Simulation summary

Q: What does TASK give for interstitial O near the interface of amorphous Al2O3 on β-Ga2O3(-201) (3.3 Å into the amorphous Al2O3 from interface 1, bonded to 3 Al at charge +2, bonded to 3 Al + 1 Ga at charge -2) (remark: one site in one model; shallow levels aren't counted; probably a metastable form; the defect moves or rebonds away from this site; its depth differs with its charge)?
A: The stable charge with the Fermi level at the VBM of β-Ga2O3 is 1 e and the stable charge with the Fermi level at the CBM of β-Ga2O3 is -2 e.

Task: estimate the TASK result for interstitial H near the interface of amorphous SiO2 on β-Ga2O3(010) (1.6 Å into the amorphous SiO2 from interface 2, bonded to 1 O at charge +1, bonded to 1 Ga at charge -1) (remark: one site in one model; shallow levels aren't counted; its depth differs with its charge).
Answer: stable charge with the Fermi level at the VBM of β-Ga2O3 1 e and stable charge with the Fermi level at the CBM of β-Ga2O3 -1 e